HSE predicts that RbK2CeF8 [I-4m2] has a size of the largest magnetic moment inside any fluorine atomic sphere of 0.14 Bohr magnetons.

HSE gives Al2TiBr8 [Pnnm] a size of the largest magnetic moment inside any titanium atomic sphere of 1.62 Bohr magnetons.